DFT results

According to PBEsol ΔSCF on r2SCAN geometries, Sc on Ti's site in anatase TiO2 (space group I41/amd) (charge -1, atom: Ti with 6 O at 1.91 to 2.01 Å, 3.1 Å from the defect) (remark: such values missed their lab check, which had only other elements) has a change in titanium 2p binding energy from its perfect-crystal value of -0.12 eV.
According to r2SCAN ΔSCF, a Ti atom (bonded to 1 H at 1.92 Å and 5 N at 1.99 to 2.16 Å; bonded to the added H; 2.1 Å into the electrode from the electrode's outer plane) at interstitial H (2.7 Å into the electrode from the electrode's outer plane) in a stack of (010)-oriented monoclinic HfO<sub>2</sub> between two (001)-oriented TiN electrodes with O added at an areal density of 3.7 nm⁻² (remark: atoms' shifts narrowly missed their lab check; one small model of the interface) has a Ti 2p BE shift vs. the same atom without the defect of -0.21 eV.
According to LAK ΔSCF on r2SCAN geometries, a Ti atom (bonded to 1 O at 1.76 Å and 5 N at 2.04 to 2.31 Å; bonded to the added O; in the electrode's outer plane) at interstitial O (1.8 Å into the monoclinic ZrO2(010) from the electrode's outer plane) in a stack of monoclinic ZrO2(010) between TiN(001) electrodes with 5.5 more O per nm² (remark: atoms' shifts narrowly missed their lab check; one small model of the interface; includes a wider rearrangement of the stack) has a Ti 2p BE shift vs. the same atom without the defect of -0.14 eV.
According to LAK ΔSCF on r2SCAN geometries, a Ti atom (bonded to 1 O at 1.70 Å and 5 N at 2.13 to 2.47 Å; bonded to the added O; 0.3 Å outside the electrode's outer plane against the amorphous SiO2) at interstitial O (2.0 Å into the amorphous SiO2 from the electrode's outer plane) in a stack of amorphous HfO2 and amorphous SiO2 between TiN(001) electrodes with 1.7 more O per nm² (remark: atoms' shifts narrowly missed their lab check; one small model of the interface) has a Ti 2p BE shift vs. the same atom without the defect of 0.61 eV.